DFT results

HSE06 ΔSCF on r2SCAN geometries predicts that Ca on Al's site next to Hf on Al's site in α-Al2O3 [R-3c] (charge 0, atom: Ca with 6 O at 2.06 to 2.36 Å, part of the defect) (remark: such values missed their lab check, which had only other elements) has a Ca 2p binding energy minus that of calcium substituting for aluminum in charge state -1 of 0.62 eV.